Task: estimate the r2SCAN result for the (100) surface plane of potassium lithium chromium oxide (KLiCrO₄) (space group No. 82) (11.0 Å film).
Answer: surface energy per unit area 0.18 J/m2

Task: estimate the PBEsol result for Sr₂GeO₄ (space group No. 139) (remark: doubtful: it relaxed to a cell whose proportions differ from the given one's by over 8%).
Answer: me* 0.40 m_e

Task: estimate the r2SCAN+rVV10 result for a bromine dopant on a sulfur site (Br_S) (site 2 of 6) in KP₂BiS₆ (space group No. 4) (1 in 24).
Answer: total magnetization of the cell 1 μ_B and maximum local spin moment 0.207 μ_B

Q: What does r2SCAN+D3(BJ) give for the (010) surface plane of indium aluminum nitride (In₄AlN₅) (space group No. 8) (3.4 Å film) (remark: doubtful: the cells may differ in a second way, such as a distortion that only some of them made, so their differences needn't come from the stated change)?
A: The calculated bandgap energy is 1.26 eV.